| compound | space group | method | remark | result |
|---|---|---|---|---|
| YSi2(10-11) [P6/mmm] grown on MoS2(0001) [P63/mmc] | - | r²SCAN+rVV10 | this method failed a lab check: work of separation | work of separation 0.458 J/m² |
| LaSe(100) [Fm-3m]/HgCdO2(11-1) [C2/m] Schottky contact | - | r²SCAN+rVV10 with HSE06 band edges | this method failed a lab check: a barrier's change between two metals on one substrate | electron barrier -0.186 eV; hole barrier 2.04 eV |
| Fd-3m LaPt2(110) on F-43m GaSb(110) | - | r²SCAN+rVV10 with HSE06 band edges | this method failed a lab check: a barrier's change between two metals on one substrate | electron barrier 0.530 eV; hole barrier 0.0848 eV |
| HfO2(100) [P42/nmc] grown on ScAuSn(110) [F-43m] | - | r²SCAN+rVV10 | - | work of separation 1.91 J/m²; shortest distance across 1.93 Å; interface dipole -1.36 eV |
| Ca4Sb2O(001) [I4/mmm] grown on Ge(111) [Fd-3m] | - | r²SCAN+rVV10 | - | work of separation 1.04 J/m²; shortest distance across 2.82 Å; interface dipole -1.61 eV |
| MoP(10-10) [P-6m2] grown on Sb2S3(100) [Pnma] | - | r²SCAN+rVV10 | - | shortest distance across 2.20 Å; interface dipole 0.945 eV |
| PtSeTe on Mo0.75W0.25Te2 | - | r²SCAN+rVV10 with HSE06 band edges | - | electron barrier from the lower sheet into the upper 0.0308 eV |
| bilayer with CF on top of MoTe2 | - | HSE06 with r²SCAN's spin-orbit shift | - | computed lower sheet's gap 1.37 eV; computed upper sheet's gap 4.91 eV |
| Ba2TiSi2O8(110) [P4bm] grown on AgAlS2(110) [I-42d] | - | r²SCAN+rVV10 | - | work of separation 0.949 J/m²; shortest distance across 1.73 Å; interface dipole -1.50 eV |
| Cs1 F1 O2 S1 | P21/m, no. 11 | an optimally tuned hybrid (PBE-based) | - | tuned share of exact exchange at short range 48.2 %; spread of the Wannier function that it's tuned on 3.06 Å² |
| Ca3Al2As4 | C2/c | r²SCAN+rVV10 | - | net magnetic moment 0.0 μB/atom |
| InAs(110) with a WGe2 overlayer | - | DFT-r2SCAN | - | interface energy 1.12 J/m² |
| InTaO4(110) [P2/c] grown on HfO2(110) [Pca21], coincidence cell 3 | - | r²SCAN+rVV10 | - | work of separation 3.52 J/m²; shortest distance across 1.99 Å; interface dipole 0.845 eV |
| F-43m CdS(110) on I-42d CdSnAs2(100), fit 2 | - | r²SCAN+rVV10 with HSE06 band edges | - | valence offset (film less substrate) -1.07 eV; conduction offset (film less substrate) 0.844 eV |
| CdCN2(01-12) [R-3m] grown on ZnGa2S4(100) [I-4] | - | r²SCAN+rVV10 | - | work of separation 0.230 J/m²; shortest distance across 2.90 Å; interface dipole 0.404 eV |
| NiS(02-21) [R3m] grown on CaSnO3(010) [Pnma] | - | r²SCAN+rVV10 | - | shortest distance across 1.92 Å; interface dipole 0.538 eV |
| monolayer Bi2Se3 on Sb(0001) | - | r²SCAN+rVV10 with HSE06 band edges | this method failed a lab check: a barrier's change between two contacts, against spectra | hole barrier 1.67 eV |
| Bi2GeO5(100) [Cmc21]/ZnGeAs2(100) [I-42d] stack, coincidence cell 2 | - | r²SCAN+rVV10 with HSE06 band edges | - | valence offset (film less substrate) -3.01 eV; conduction offset (film less substrate) -0.501 eV |
| CuTe(001) [Pmmn] grown on KBr(110) [Fm-3m], coincidence cell 3 | - | r²SCAN+rVV10 | this method failed a lab check: work of separation | work of separation 0.213 J/m² |
| Pm-3n Nb3Au(100) on Pm-3m CsHgF3(100) | - | r²SCAN+rVV10 | this method failed a lab check: work of separation | work of separation 3.86 J/m² |
| P63/mmc La(0001) on P21/c La2SiO5(010), fit 2 | - | r²SCAN+rVV10 | this method failed a lab check: work of separation | work of separation 1.20 J/m² |
| Pm-3m PrHg(111) on P63/mmc Ru(10-11), fit 2 | - | r²SCAN+rVV10 | - | work of separation 3.26 J/m²; shortest distance across 2.55 Å; contact potential -2.38 eV |
| In2Ge2O7(110) [C2/m] grown on Te(10-10) [P3121] | - | r²SCAN+rVV10 | - | work of separation 0.342 J/m²; shortest distance across 2.60 Å; interface dipole 0.642 eV |
| InGaP2(001) [P-4m2] [zincblende (100)]/ZnS(10-10) [P63mc] [4H polytype] stack | - | r²SCAN+rVV10 with HSE06 band edges | - | valence offset (film less substrate) 0.994 eV; conduction offset (film less substrate) -0.667 eV |